Computed values

compound, space group, case, functional, remark, result
monoclinic HfZrRuN3 (hafnium zirconium ruthenium nitride), #11, in the HfZrNbN3 lattice, DFT (PBE), doubtful, electronic density of states near the Fermi level (within about 0.4 eV) 0.371 states/eV per atom
CdCu3SnSiO8, R3m, -1% biaxial strain in the (0001) plane, HSE06 hybrid DFT, -, largest on-site spin moment 0.752 μ_B
monoclinic Ba2Fe3O5 (barium iron oxide), #10, -, PBE+U, -, cell volume per atom 16 A^3/atom
cubic TiNiSi (titanium nickel silicide), #216, -, DFT (PBEsol), -, minimum optical phonon frequency ω_min at the Γ point (imaginary modes negative) 304.3 1/cm